Simulation summary

We ran PET-MAD-S 1.6 (machine-learned potential) on orthorhombic TiSi4C5 (Imm2) and found that its polycrystalline shear modulus in the Voigt-Reuss-Hill approximation is 129.9 GPa, its E_VRH is 322.4 GPa, its Voigt-Reuss-Hill Poisson ratio ν_VRH is 0.241, its longitudinal wave velocity of the polycrystalline aggregate is 10.63 km s⁻¹, its vt (polycrystal) is 6.211 km s⁻¹ and its Debye temperature from elastic constants is 926.0 K.
When rhombohedral PdCoOTe (R3m) is calculated with GGA-PBEsol (remark: doubtful), the average Te-site bond length (4 nearest neighbors) is 2.662 Å.
When hexagonal bismuth (Bi) (P63/mmc) is calculated with PBE+D3(BJ), the density of states N(E) averaged over approximately EF ± 0.2 eV is 0.616 states/eV per atom, the average Fermi velocity is 11.53 10⁵ m/s and the ΔE (vs. R-3m phase) is 76.00 meV/atom.
When CaMgRb2F6 (Fm-3m) (+0.5% uniaxial strain along [001]) is calculated with GGA-PBE, the strain-induced change in total energy is 0.028 meV/atom and the σ_uniaxial (tensile > 0) is 0.440 GPa.